Calculated properties

Crystal & Symmetry & System & Theory & Remark & Result \\
\hline
Ti4C3 & R-3m & +3% biaxial strain in the (10-10) plane & LDA & - & density of states within about 0.2 eV of the Fermi energy 0.719 states/eV per atom \\
Ge2Si3C3Sn2 & P3m1 & - & LDA & - & density of states within about 0.2 eV of the Fermi energy 0.154 states/eV per atom \\
ordered Ga0.75Al0.25 & P-6m2 & - & PBE & doubtful & density of states within about 0.2 eV of the Fermi energy 0.415 states/eV per atom; avg. Fermi velocity vF 12.85 10⁵ m/s \\
B2 LaMg & Pm-3m & - & PBE & - & density of states within about 0.2 eV of the Fermi energy 1.069 states/eV per atom; avg. Fermi velocity vF 3.479 10⁵ m/s \\
CoNiAl2 & P4/mmm & - & r2SCAN & - & density of states within about 0.2 eV of the Fermi energy 0.522 states/eV per atom; avg. Fermi velocity vF 3.974 10⁵ m/s \\
AgIn & P3m1 & - & r2SCAN & doubtful: the k-mesh, or the interpolation on it, may be too coarse & density of states within about 0.2 eV of the Fermi energy 0.317 states/eV per atom \\
Hf2NbN3 & P-3m1 & +4.5% uniaxial strain along [0001] & PBEsol & - & density of states within about 0.2 eV of the Fermi energy 0.330 states/eV per atom; stress along the uniaxial loading direction (positive for tension) 14.26 GPa \\
cupric selenide & F-43m & - & r2SCAN+D4 & - & density of states within about 0.2 eV of the Fermi energy 0.775 states/eV per atom; avg. Fermi velocity vF 5.483 10⁵ m/s \\